DFT results

| crystal | symmetry | method | computed band gap Eg [eV] |
|---|---|---|---|
| Ta2FeCo5Be2 | P4/mbm | r²SCAN | 0.0 |
| MnAl2Te4 | I-42m | HSE06 | 2.1 |